DFT results

Compound; Space group; Case; Theory; Remark; Result
CsO2Sb (11-1) surface; C2/c, No. 15; outermost layer O, subsurface Sb, from the bulk band edges; HSE06; -; electron affinity 1.87 eV
Li2W2O7; P-1; Cl on O's site, site 2i at 0.08 0.71 0.87; HSE06; -; "transition level above valence band (+1/0) 3.46 eV; transition level below conduction band (+1/0) 1.65 eV"
zincblende GeSi; -; defect pair of a silicon-site vacancy and an antimony dopant on a silicon site, long-range-ordered alloy; HSE06; "Sb_Si–v_Si(0) can rearrange into a lower defect; Sb_Si–v_Si can rearrange into a lower defect"; binding energy (positive if they attract) (Sb_Si(+1) + v_Si(-1) → Sb_Si–v_Si(0)) 0.49 eV
GdP2Ru2 (001) surface; I4/mmm, No. 139; outermost layer P, subsurface 2 Ru and, on the other side, outermost layer Gd, subsurface P; r2SCAN; -; "mean surface energy 1.20 J/m²; mean tensile surface stress averaged over directions 0.6 N/m"
MgOSc4; C2/c, No. 15; Mg and Sc on each other's sites, charge: 0; r2SCAN; -; energy to exchange two nearby atoms 0.12 eV
AuBaLaS2Se; Cmcm, No. 63; fluorine dopant on a selenium site; HSE06; -; "transition level above valence band (+1/-1) 1.50 eV; transition level below conduction band (+1/-1) 0.93 eV"
GaHo3O6 (100) surface; Cmc21, No. 36; outermost layer half a plane of O, subsurface Ho, half a plane of O and HoGaO2, from the bulk band edges; r2SCAN; 4f levels left out; electron affinity 1.69 eV
HgMgO2; R-3m, No. 166; lithium dopant on a magnesium site; r2SCAN with HSE06 band edges; further charges may be stable; emission width at 300 K (electron capture at charge 0) 0.42 eV